Calculations on interstitial H in KNaNdTaO5 in P4/nmm with r2SCAN with HSE06 band edges (remark: further charges may be stable; 4f levels left out) yield a transition level (+/-) above Ev of 3.17 eV and a transition level (+/-) below Ec of 1.80 eV. Calculations on As substituting for Te (AsTe) in Nb3Sb2Te5 in I-43m, #217 (on the 8c site with fractional coordinates (0.34, 0.34, 0.34)) with r2SCAN with HSE06 band edges yield an acceptor level (0/-) above Ev of 0.05 eV and an acceptor level (0/-) below Ec of 1.20 eV. With HSE06, we obtain for a Mg self-interstitial (Mg_i) in β-MgSO4 (remark: further charges may be stable) a transition level (2+/0) above Ev of 4.58 eV and a transition level (2+/0) below Ec of 3.27 eV. Calculations on As on Se's site in chalcopyrite CuBSe2 in I-42d with r2SCAN with HSE06 band edges yield an acceptor level (0/-) above Ev of 0.80 eV and an acceptor level (0/-) below Ec of 1.59 eV. With DD-RSH-CAM, we obtain for N substituting for O (NO) in PbNaB5O9 in P21/c, #14 (reduced coordinates (0.43, 0.63, 0.73), position 4e) a triple donor level (3+/2+) above Ev of 0.77 eV, a triple donor level (3+/2+) below Ec of 7.08 eV, a double donor level (2+/+) above Ev of 2.06 eV, a double donor level (2+/+) below Ec of 5.79 eV, a donor level (+/0) above Ev of 2.09 eV and a donor level (+/0) below Ec of 5.76 eV. With HSE06, we obtain for O vacancy in SrAl2Sb2O7 in R32 (site 18f at -0.0 0.61 0.07) (remark: further charges may be stable) a double donor level (2+/+) above Ev of 1.75 eV, a double donor level (2+/+) below Ec of 2.63 eV, a donor level (+/0) above Ev of 1.79 eV and a donor level (+/0) below Ec of 2.58 eV. Calculations on a H–vacancy defect pair (H_i–V_In) in bixbyite In2O3 in Ia-3, #206 with PBE0 (remark: the host may rearrange around v_In–H_i(+2); the host may rearrange around v_In–H_i(+1)) yield a double donor level (2+/+) above Ev of 0.94 eV. With DD-RSH-CAM, we obtain for interstitial Cs in CsCdP3O9 in Pnma (remark: further charges may be stable) a donor level (+/0) above Ev of 8.49 eV and a donor level (+/0) below Ec of 1.07 eV.